Calculated properties

## Be₂Sn₂P₃Sb (C2, no. 5), in the unit cell of Be₂Sn₂P₃As
r2SCAN results
G_VRH: 51.68 GPa
Young's modulus (Voigt–Reuss–Hill average): 130.1 GPa
ν_VRH: 0.258
longitudinal wave velocity of the polycrystalline aggregate: 5.763 km s⁻¹
speed of sound (shear waves, polycrystal): 3.290 km s⁻¹

## SrAg4Sn (F-43m)
PBEsol results
G_VRH: 33.05 GPa
Young's modulus (Voigt–Reuss–Hill average): 86.70 GPa
second-order elastic constant C11: 110.0 GPa
second-order elastic constant C12: 59.99 GPa
second-order elastic constant C44: 39.84 GPa
ν_VRH: 0.311

## Cu₂SnS₂Se (Cmc2₁, no. 36)
r2SCAN results
G_VRH: 27.33 GPa
Young's modulus (Voigt–Reuss–Hill average): 72.45 GPa
ν_VRH: 0.326
longitudinal wave velocity of the polycrystalline aggregate: 4.545 km s⁻¹
speed of sound (shear waves, polycrystal): 2.312 km s⁻¹
Debye characteristic temperature from elastic data: 279.4 K

## NiAuSn (I4/mmm, no. 139)
MACE-MPA-0 (machine-learned potential) results
G_VRH: 19.87 GPa
Young's modulus (Voigt–Reuss–Hill average): 55.62 GPa
second-order elastic constant C11: 122.9 GPa
second-order elastic constant C12: 61.92 GPa
second-order elastic constant C13: 80.54 GPa
second-order elastic constant C33: 151.9 GPa